Simulation summary

| Formula | Space group | Case | Functional | Remark | Result |
|---|---|---|---|---|---|
| Co<sub>2</sub>Mn<sub>10</sub>S<sub>7</sub> | P-4m2, no. 115 | - | r²SCAN | - | max. atomic moment 4.13 μ_B; saturation magnetisation μ_0M_s 0.00 T; Fermi-level spin polarization magnitude 0.00 %; FM stabilisation energy against the most favourable competing order -97 meV per magnetic atom |
| Tl<sub>2</sub>CaS<sub>2</sub> | R-3m, no. 166 | temperature: 900, bands: hse06, carriers: holes, doping: 19 | phonons at Γ and the response to a field (r²SCAN+rVV10) | - | relative permittivity ε<sub>r</sub> (static, AMSET input) 15.1; effective polar phonon frequency in energy units 30 meV |
| tetragonal Cu<sub>2</sub>S | - | element: Cu | harmonic phonons in HSE06 (as a correction to r²SCAN's) | - | minimum Γ-point optical mode frequency with the HSE06 hybrid functional (imaginary modes negative) 39 cm^-1; HSE06 hybrid-functional frequency of the top Gamma-point mode excluding the LO shift 312 cm^-1; minimum phonon frequency over cell-doubling q-points from HSE06 (negative values denote imaginary frequencies) 30 cm^-1; HSE06 most negative phonon frequency (0 if no imaginary modes) 0 cm^-1; phonon ω<sub>max</sub> (HSE06) 325 cm^-1; average phonon frequency (HSE06) 159 cm^-1 |
| Sr3Ta2Si2N8 | Pca21 | - | r²SCAN | - | G-modulus 51 GPa; modulus of elasticity in tension 129 GPa |
| TaO<sub>2</sub>Br | P4/mmm, no. 123 | - | r²SCAN | without LO-TO splitting | top zone-centre optical mode 972 cm^-1 |
| ScTi<sub>2</sub>B<sub>4</sub>C | P6<sub>3</sub>/mmc, no. 194 | (10-12) slab | r²SCAN | - | E<sub>vac</sub> − E<sub>F</sub> 3.97 eV |
| Ti2C | R-3m | - | r²SCAN | - | bulk elastic modulus 143 GPa |
| LuSe2S | Cmcm | start: r²SCAN | G0W0@r²SCAN | - | hot-electron lifetime at 2 eV (G0W0) 9.2 fs; G₀W₀ IMFP for 2 eV electrons 12.4 nm; hot-hole lifetime at 2 eV (G0W0) 15.7 fs; hole IMFP at 2 eV (G0W0) 7.1 nm; G₀W₀ IMFP for 5 eV electrons 3.7 nm |
| Tl<sub>4</sub>PbBi<sub>3</sub> | Im-3m, no. 229 | - | r²SCAN | - | crystallographic density D<sub>x</sub> 11.10 g/cm^3; energy relative to the most stable decomposition products 131 meV/atom; crystal binding energy relative to isolated atoms 2.15 eV/atom; density of states at the Fermi level 0.59 per eV per atom |
| Th<sub>2</sub>Ni<sub>2</sub>InBi | I-42d, no. 122 | temperature: 900, bands: hse06, carriers: electrons, doping: 19 | r²SCAN's bands fitted to HSE06's (with spin-orbit coupling) | - | E<sub>g</sub> of the adopted band structure in HSE06 with spin-orbit interaction 0.09 eV |
| RbLi₂I₂Br | Pmn2₁, no. 31 | - | HSE | - | calculated smallest valence-to-conduction band separation at the same k-point 5.10 eV |
| zircon-type ScPO4 | I41/amd | temperature: 300 | Boltzmann equation in r²SCAN | - | BTE-calculated mean phonon thermal conductivity κ<sub>ph</sub> at 300 K using the r²SCAN functional 16.89 W/(m·K); κ<sub>lat</sub> along the lowest-conductivity axis (T = 300 K, r²SCAN) 14.3 W/(m·K); κ<sub>L</sub>,max/κ<sub>L</sub>,min at 300 K (r2SCAN, BTE) 1.54; average relative linewidth ⟨Γ/ω⟩ at 300 K from the r2SCAN phonon Boltzmann equation 1.10 %; relative coherence contribution to the lattice thermal conductivity at 300 K (BTE, r2SCAN) 3.82 % |
| Si2TeS3 | C2 | - | HSE | - | calculated band gap E<sub>g</sub> 2.97 eV |
| ordered Sn<sub>0.25</sub>Ge<sub>0.75</sub>Se | R3m, no. 160 | temperature: 900, bands: hse06, carriers: electrons, doping: 19 | phonons at Γ and the response to a field (r²SCAN+rVV10) | - | relative permittivity ε<sub>r</sub> (static, AMSET input) 70.0; effective polar phonon frequency in energy units 21 meV |
| Y3CNS | P3m1 | - | HSEsol | - | ΔH<sub>f</sub> -1.59 eV/atom |
| Sc<sub>2</sub>Mg<sub>3</sub>N | P-3m1, no. 164 | - | phonons alone in r²SCAN, at 300 K | - | electronic mean free path ℓ at T = 300 K calculated with r²SCAN 6.9 nm |
| OsP<sub>2</sub> | Cmce, no. 64 | - | rev-vdW-DF2 | - | net magnetic moment μ 0.00 μ_B/atom |
| Re6OsPt | P-6m2 | - | r²SCAN | - | V/N 14.6 Å^3/atom |
| TiWC<sub>2</sub> | R-3m, no. 166 | - | r²SCAN | - | crystallographic density D<sub>x</sub> 10.49 g/cm^3; energy relative to the most stable decomposition products 72 meV/atom; crystal binding energy relative to isolated atoms 7.51 eV/atom; density of states at the Fermi level 0.16 per eV per atom |
| CuIn5Te8 | I-4m2 | temperature: 300 | derived from AMSET without the carriers' screening of phonons (r²SCAN's bands fitted to HSE06's, with spin-orbit coupling), and from the phonons' Boltzmann equation (r²SCAN+rVV10) | - | figure of merit zT at 600 K and optimal hole doping, with κ<sub>l</sub> scaled from its 300 K value 0.42 |
| Cu<sub>3</sub>TaTe<sub>2</sub>Se<sub>2</sub> | Cmm2, no. 35 | - | HSE | - | calculated band gap E<sub>g</sub> 1.96 eV |
| SrPd<sub>3</sub>O<sub>4</sub> | Pm-3n, no. 223 | - | r²SCAN, with independent particles | - | optical constant k of the film at 365 nm 1.55; Re(ñ) of the film at 365 nm 1.89 |
| Mo<sub>5</sub>Ru | P-3m1, no. 164 | (10-10) slab | r²SCAN+rVV10 | - | surface energy per unit area 3.20 J m⁻² |
| HgMo<sub>3</sub>Se<sub>6</sub> | P-3m1, no. 164 | - | r²SCAN+rVV10 | - | crystallographic density D<sub>x</sub> 7.52 g/cm^3; energy relative to the most stable decomposition products 4 meV/atom; crystal binding energy relative to isolated atoms 4.17 eV/atom |
| Mo5Si2As | I4/mcm | - | r²SCAN | - | crystallographic density D<sub>x</sub> 8.71 g/cm^3; crystal binding energy relative to isolated atoms 5.25 eV/atom; density of states at the Fermi level 0.768 per eV per atom |
| Sc3InO2 | Pmmn | (101) surface | r²SCAN | - | E<sub>vac</sub> − E<sub>F</sub> 3.51 eV |
| TiNb3Al20 | P312 | - | r²SCAN | - | V/N 16.0 Å^3/atom |
| Pm<sub>3</sub>Pd<sub>20</sub>Ge<sub>6</sub> | Fm-3m, no. 225 | - | a learned potential, quasi-harmonic to first order, on a structure that the potential relaxed and DFT didn't | - | coefficient of linear thermal expansion parallel to c at 300 K (machine learning force field) 11.5 ppm/°C |
| TaGeAs | P4/nmm, no. 129 | - | Meep, on r²SCAN | - | polarization extinction ratio (PER) of the wire grid at 365 nm 55.5 dB; wire-grid transmittance T at λ = 365 nm 58 % |
| CaSi<sub>3</sub>F | P-3m1, no. 164 | - | r²SCAN | - | net magnetic moment μ 0.00 μ_B/atom |
| Na<sub>4</sub>HgP<sub>2</sub> | R-3m, no. 166 | (0001) slab | r²SCAN+rVV10 | - | E<sub>vac</sub> − E<sub>VBM</sub> 3.19 eV |
| La<sub>4</sub>BiPdSe<sub>3</sub> | R3m, no. 160 | - | r²SCAN+rVV10, from the optical spectrum | - | plasma frequency ω<sub>p</sub> of the free electrons 3.62 eV |